Calculated properties

Compound; Case; Functional; Remark; Hydrogen binding energy at εF = ε_VBM(Si), taking interstitial H at a depth of 7.7 Å in Si as the reference (positive when binding is favourable) [eV]; Hydrogen binding energy relative to its interstitial position 7.7 Å into the silicon (Fermi energy at the centre of the Si band gap, positive if favourable) [eV]; Eb (relative to H_i at 7.7 Å depth in Si, EF = EC of Si, positive if bound) [eV]
SiO2 on Si(110); Si dangling bond (backed by three Si, a centre of the Pb family) with added H near the interface, 0.8 Å into the Si from interface 2; r2SCAN meta-GGA; "one site in one model; a lower structure may be missing; the same calculation in HSE06 missed its lab check"; 2.10; 2.48; 2.48